TiPdAuGa (F4̄3m) was studied in r2SCAN meta-GGA, where its Ti 3d PDOS at EF (states/eV/Ti atom) equals 1.25, its Pd 4d PDOS at EF (states/eV/Pd atom) equals 0.24, its Au 5d PDOS at EF (states/eV/Au atom) equals 0.14, its Ga 4s PDOS at EF (states/eV/Ga atom) equals 0.027 and its Ga 4p PDOS at EF (states/eV/Ga atom) equals 0.29.